DFT results

When SnHfS4 (#12) is calculated with PBE+D3(BJ), the density is 5.284 g/cm³, the mean distance to the nearest neighbour is 2.549 Å, the lattice constant a is 13.12 Å, the lattice constant b is 3.624 Å, the lattice constant c is 6.358 Å and the β of the conventional cell is 117.8 °.

When Al2Ga3InN6 (#115) (-2.25% biaxial strain in the (110) plane) is calculated with r2SCAN+D3(BJ)-ATM, the energy relative to the unstrained cell is 10.28 meV/atom and the mean in-plane stress, positive in tension is -6.455 GPa.

We ran GGA-PBEsol on Ga3PAs2 (#44) and found that its hole mass (harmonic mean over directions) is 0.118 m_e, its shear modulus (Hill average) is 46.50 GPa, its Young's modulus (Hill average) is 115.4 GPa, its Poisson's ratio (Hill average) is 0.241 and its Vickers hardness (empirical estimate) is 7.022 GPa.

We ran GGA-PBE on Al4PAs2Sb (Amm2) (remark: doubtful) and found that its mean electronic relative permittivity is 9.915 and its long-wavelength refractive index (mean over directions) is 3.149.

When Al2VTi3C2 (#156) (-1% biaxial strain in the (0001) plane) is calculated with r²SCAN, the lattice constant a is 2.978 Å, the lattice constant c is 13.66 Å, the density is 4.314 g/cm³, the mean distance to the nearest neighbour is 2.253 Å, the shortest distance from Al to its first shell of neighbours is 2.746 Å and the longest distance from Al to its first shell of neighbours is 2.978 Å.

We ran GGA-PBEsol on GeTiO4 (#65) and found that its volume is 9.9 Å³/atom.

When TaInAg2O5 (#99) (at 10 GPa) is calculated with revPBE, the density of states within about 0.2 eV of the Fermi level is 0.043 states/eV per atom.

When CSi7 (#38) (at 1.5 GPa) is calculated with GFN1-xTB (tight binding), the calculated band gap is 0.00 eV.

When gallium mononitride (GaN) (+2.4% biaxial strain in the (11-20) plane) is calculated with HSE06@PBE, the calculated smallest direct gap is 2.734 eV. Experimentally, unstrained GaN (hexagonal, P63mc) has a band gap of 3.44 eV (298 K).

We ran rev-vdW-DF2 on marcasite-type ruthenium diantimonide (-2% biaxial strain in the (001) plane) and found that its lowest optical phonon at the zone centre (negative if imaginary) is 89.84 cm⁻¹.

When GaAl2BN4 (P3m1) is calculated with GGA-PBEsol, the elastic constant C13 is 113.9 GPa, the elastic constant C33 is 482.9 GPa and the elastic constant C44 is 100.3 GPa.

When AlNO4 (#82) is calculated with GGA-PBEsol, the shear modulus (Hill average) is 27.13 GPa, the Young's modulus (Hill average) is 69.14 GPa, the elastic constant C11 is 100.4 GPa, the elastic constant C12 is 10.81 GPa and the elastic constant C13 is 42.96 GPa.

We ran GFN1-xTB (tight binding) on W4S3Se4Te (Cm) (-1.6% uniaxial strain along [010]) and found that its calculated smallest direct gap is 1.409 eV.

We ran GGA-PBE on SnHfO4 (#65) (-1.5% uniaxial strain along [010]) and found that its lowest optical phonon at the zone centre (negative if imaginary) is 113.5 cm⁻¹.

We ran PBE+D3(BJ) on TiAsCl (P3m1) and found that its bulk modulus is 37 GPa.

When Nb5TaN6 (#12) (+2% biaxial strain in the (001) plane, other dimensions held) is calculated with GGA-PBEsol (remark: doubtful), the energy relative to the unstrained cell is 20.43 meV/atom.